Simulation summary

According to r²SCAN, Ge1 Hf1 O4 in Cmmm (remark: doubtful: it includes the strain energy of another functional's geometry) has a formation energy of -2.71 eV/atom.
At the r2SCAN+D4 level, HgZn7Te8 (mercury zinc telluride) in Pm (remark: doubtful: it includes the strain energy of another functional's geometry) shows a formation energy of -0.50 eV/atom.
According to optB88-vdW, MgAl3B8 (magnesium aluminum boride) in Fmmm (remark: doubtful: it includes the strain energy of another functional's geometry) has a formation energy of -0.11 eV/atom.
At the rev-vdW-DF2 level, ZrSi3C2Ge2 in Cmm2 (remark: doubtful: it includes the strain energy of another functional's geometry) shows a formation energy of 0.15 eV/atom.
At the PBE+D3(BJ) level, Al4 S1 Se2 Te1 in P3m1 shows a formation energy of -0.59 eV/atom.
At the r²SCAN level, YbTiWO6 (ytterbium titanium tungsten oxide) in P4mm (remark: doubtful: it includes the strain energy of another functional's geometry) shows a formation energy of -2.95 eV/atom.
At the r²SCAN level, W3VS8 in P-6m2 (remark: doubtful: it includes the strain energy of another functional's geometry) shows a formation energy of -0.93 eV/atom.
At the LDA level, LuAgZnP2 in P3m1 shows a formation energy of -0.66 eV/atom.
At the GGA-PBEsol level, β-Sn3N4 in P63/m (remark: doubtful: it includes the strain energy of another functional's geometry) shows a formation energy of 0.13 eV/atom.
At the GGA-PBEsol level, Ga4P3As in Amm2 shows a formation energy of -0.38 eV/atom.
At the GGA-PBE level, NbTaO4 in I-4m2 shows a formation energy of -2.55 eV/atom.
At the SCAN level, AgSbAsI in Pmc21 (remark: doubtful: it includes the strain energy of another functional's geometry) shows a formation energy of 0.23 eV/atom.